Computed values

Formula  Symmetry  System  Functional  Remark  Result
tetragonal Nb$_2$Ir$_2$GaBi  I-42d  cell parameters taken from Nb$_2$Co$_2$GaBi  r2SCAN+rVV10  doubtful  electron band mass 0.22 m₀
tetragonal PdAu$_6$Sn  I4/mmm  -  vdW-DF-C09  -  E$_f$ -0.1 eV atom⁻¹
hexagonal V$_2$AlN  P6$_3$/mmc  -  PBEsol+DMFT  -  largest screened d-shell local moment in the paramagnetic phase 0.205 Bohr magnetons; largest equal-time local magnetic moment of any d shell 1.839 Bohr magnetons; m*/m$_{band}$ 1.324
D019 Fe$_3$Ga  -  biaxially strained by -2% in the (0001) plane  DFT-PBEsol  -  strain component in the direction normal to (0001) 1.094 %